First-principles data

| formula | symmetry | system | method | remark | result | expt. |
|---|---|---|---|---|---|---|
| CoCdAs | P4/nmm | neutral As interstitial, 24-atom cell | PBEsol | - | largest shift of a host atom 1.164 Å | - |
| silica (SiO2) | - | (0001) surface slab, about 9 Å thick, with sulfur in place of the outermost oxygen | PBE0@PBE | - | electron affinity 3.46 eV | - |
| EuGe2-type calcium disilicide(11-20) | - | 9.7 Å thick layer | PBEsol | - | work function 3.99 eV | - |
| BiSbSTe2 | - | atomically thin sheet | PBE | doubtful | ionization potential 4.01 eV | - |
| BN | F-43m | (110) surface, 9.0 Å film | PBEsol | doubtful: it includes the strain energy of another functional's geometry | surface energy 3.13 J/m2 | - |
| HfWO4(010) | Cmmm, No. 65 | 13.9 Å thick layer | LDA | - | work function 3.68 eV | - |
| M-type lutetium tantalate(010) | - | 16.3 Å thick layer | HSE06@PBE | - | ionization potential 8.46 eV | - |
| ReWMoO9 | P3m1, No. 156 | - | PET-MAD-S 1.6 (machine-learned potential) | - | bulk modulus 222 GPa | - |
| Ti4MoN5 | C2/m | (100) surface, 8.6 Å film | PBEsol | - | density of states within about 0.2 eV of the Fermi level 0.474 states/eV per atom | - |
| ZrNi4Zn | F-43m, No. 216 | point defect Nb_{Zr}, 1-in-4 replacement | SevenNet-l3i5 (machine-learned potential) | - | substitution energy 1.20 eV | - |
| Sc4MgZnS8 | F-43m, No. 216 | point defect Zn_{Sc}^{×}, relative to the pure elements, supercell of 28 atoms | LDA | doubtful: it includes the strain energy of another functional's geometry | formation energy 5.19 eV | - |
| ferrous chloride (FeCl2) | P4_2/mnm, No. 136 | (100) surface, 5.9 Å thick layer | LDA | not the ground state | work function 5.52 eV | - |
| Ir3Te2Se4 | Cm, No. 8 | - | rSCAN | doubtful: it includes the strain energy of another functional's geometry | formation energy -0.38 eV/atom | - |
| BaSr2Ti3O9 | P-3m1, No. 164 | point defect V_{Ti}^{×} (site 1 of 2), relative to the pure elements, supercell of 30 atoms | AM05 | doubtful: it includes the strain energy of another functional's geometry | formation energy 14.99 eV | - |
| La2ZnHg | Fm-3m, No. 225 | - | SCAN | doubtful: it includes the strain energy of another functional's geometry | formation energy -0.52 eV/atom | - |
| Ba2CuO2Cl | R-3m | neutral Cl vacancy, 24-atom cell | PBE | doubtful | net spin moment of the cell 0.000 μB; largest spin moment on one atom 0.000 μB | - |
| Ca2In | Pnma | (010) surface, 8.0 Å film | PBEsol | - | work function 3.28 eV | - |
| Ta3Ni2Si | Fd-3m, No. 227 | point defect V_{Si}^{×}, relative to the pure elements, supercell of 24 atoms | r2SCAN | doubtful: it includes the strain energy of another functional's geometry | formation energy 3.91 eV | - |
| Al4GeO8 | C2/m | Zn substituting for Al (4-fold site), 12.5% Zn | PBE | - | lattice constant a 12.00 Å; lattice constant b 2.959 Å; lattice constant c 9.313 Å; mean distance from the doped site to its 4 nearest neighbours 1.927 Å; change in volume per atom 2.002 % | - |
| ε-iron monosilicide | P2_13, No. 198 | - | PBE | - | lattice constant a 4.464 Å | a = 4.49 Å (B20, powder, mechanically alloyed, formed alongside B2 Fe(Al,Si)) |
| PdPt3 | Pm-3m | (111) surface, 6.9 Å film | PBE | - | surface energy 1.54 J/m2 | - |
| corundum-type indium oxide(0001) | R-3c, No. 167 | 9.7 Å thick layer | PBEsol | - | electron affinity 5.11 eV | In2O3 (Ia-3): electron affinity = 4.5 eV |
| indium (In) | I-43d, No. 220 | (001) surface, 9.0 Å thick layer | LDA | doubtful: it includes the strain energy of another functional's geometry | surface energy 0.61 J/m2 | In (I4/mmm): mean surface energy = 0.63 J/m² (generally measured just below melting point) |
| 1T-tin disulfide | - | atomically thin sheet, layer number N = 1 | LDA | - | cleavage energy 0.17 J/m2 | - |
| rock-salt LaSb | Fm-3m | neutral H interstitial, 32-atom cell, Sb-rich | PBEsol | - | formation energy 0.45 eV | - |
| TiNi5 | F-43m, No. 216 | point defect V_{Ti}^{×}, 24-site supercell | r2SCAN | - | density of states within about 0.4 eV of the Fermi level 1.304 states/eV per atom | - |
| HfZrSe4(100) | I-4m2, No. 119 | 10.5 Å thick layer | MACE-MPA-0+D3(BJ) (machine-learned potential) | - | surface energy 0.41 J/m2 | - |
| Hf2ZrSeS5 | - | point defect Se_{S}^{×} (site 2 of 3) in a sheet, 36-site supercell | PBE | doubtful | electron affinity 5.32 eV | - |
| HfZrTi2O8 | I-4 | neutral Zr interstitial, 24-atom cell | mBJ | - | calculated widest gap near the Fermi level 2.685 eV; calculated gap between filled and empty levels 0.143 eV | - |
| Janus SnSSe | P3m1 | - | PBE+D3(BJ) | - | lattice constant a 3.753 Å; lattice constant c 5.912 Å; density 5.289 g/cm³; mean distance to the nearest neighbour 2.643 Å; mean spacing of the layers 5.912 Å | - |
| GdCo4Ni | Cmmm, No. 65 | - | PBEsol | - | volume 13.3 Å³/atom | - |
| vacancy-ordered double perovskite rubidium hexachlorotellurate(111) | - | 12.2 Å thick layer | r2SCAN | doubtful: it includes the strain energy of another functional's geometry | surface energy 0.08 J/m2 | - |